Calculated properties

Hf5Ni4Ge (space group P4/mmm) / PBEsol / energy of formation: -0.42 eV per atom
La2Ni2O7 (space group Fd-3m, #227) / PET-OMAD-S (machine-learned potential) / bulk modulus: 139 GPa
Ba2ZnSeO6 (space group Fm-3m) / HSE06 / calculated smallest direct gap: 1.222 eV / median energy of the optical transitions: 9.861 eV
Ca3Sc2O6 (space group I4/mmm, #139) / LDA / calculated band gap: 2.81 eV